rhombohedral Ti2ZrHfN4 (R-3m, no. 166) by PBEsol+DMFT -> largest long-lived d-shell local moment in the paramagnetic state 0.114 Bohr magnetons, max. d-shell μ_inst 1.431 Bohr magnetons, quasiparticle mass enhancement 1/Z 1.144
Sc2S (P63mc), N substituting for S, 1 in 8 by PBEsol (remark: doubtful: the average over energy may be far from the value at the Fermi level itself, and can even change the other way) -> density of states within about 0.4 eV of the Fermi energy 0.870 states/eV per atom
cubic In2Ni6C (Fm-3m, no. 225), V_C^{0}, cell size N_atoms = 36 by r2SCAN -> density of states within about 0.4 eV of the Fermi energy 0.482 states/eV per atom
Sc2CrF8 (C2/m), (110) surface, 5.1 Å film by r²SCAN+rVV10 -> E_vac − E_CBM 3.96 eV
monoclinic Co2NbTe3 (P21/m, no. 11) by HSEsol -> density of states within about 0.4 eV of the Fermi energy 0.183 states/eV per atom, maximum local spin moment 1.972 Bohr magnetons
monoclinic TiHfS4 (100) (P21, no. 4), 11.6-Å-thick slab by HSE06 -> calculated minimum direct band gap 1.339 eV
tetragonal LuLiS2 (I41/amd, no. 141) by HSE06 -> a-axis lattice constant 5.327 Å, c-axis length 11.02 Å, volumetric mass density 5.226 g/cc, average nearest-neighbor distance 2.665 Å, min. internuclear distance 2.665 Å
tetragonal Ru4WTi5 (P4/mmm, no. 123) by PBEsol -> lowest Γ-point phonon frequency excluding acoustic modes (imaginary reported as negative) 63.59 cm-1